First-principles data

crystal	functional	d_min(C–Ru), adsorbate C to surface Ru [Å]	r_max(C–C), adsorbate-internal bonds [Å]
cyclo[C(C(C)(CH2))CHCHC(CH2)CHCH] adsorbed on Ru(0001)	rev-vdW-DF2	1.97	1.48